Simulation summary

Crystal, System, Functional, Remark, "Nearest-neighbour Na–As distance, charge state -1 [angstrom]"
CuAu-ordered GaAlAs2, "Na_i, alloy with an ordered atomic arrangement", DFT (r2SCAN), this charge state isn't settled, 2.66